First-principles data

Compound	Case	Method	Remark	Result
Ir_4 cluster on the clean m-HfO2(-111) surface	most stable structure that is 3D or stands on the surface	r2SCAN+rVV10	-	shortest Ir-Ir distance within the cluster 2.39 Å; shortest distance to a surface O atom 2.11 Å; net Bader charge on the cluster -0.09 e; net Hirshfeld spin moment on the cluster 1.8 μB; adhesion energy against the free cluster frozen in this shape (positive if bound) 7.97 eV
bare ruthenium(0001)	pentakis(dimethylamido)tantalum adsorbed, A = 1.01 nm², P = 10 Pa	transition-state theory on r2SCAN+rVV10	-	log10 of the equilibrium fractional coverage by the intact molecule, ignoring reactions (250 °C) 0.0
In2O3 in non-crystalline form	reaction In-O + H2O → In-OH + H-O of one molecule with one In-O bond, breaking one 2.02 Å bond, chosen for its low saddle-point energy, between an attacked In with 6 O ligands and a leaving O linking 3 In at 98° and 138° to the bond	PBE0-D3(BJ) on r2SCAN+rVV10 geometries	a learned potential made the glass; the attacked bond doesn't fully break	calculated gap of the cell at Γ (at the transition state) 2.89 eV; calculated gap of the cell at Γ (in the product) 2.94 eV
gas-phase reaction Sr(NEt2)2 → SrH(NEt2) + EtN=CHMe	-	r2SCAN-D4//PBE0-D3(BJ)	not checked against measurements	reaction enthalpy at 298 K 161.0 kJ/mol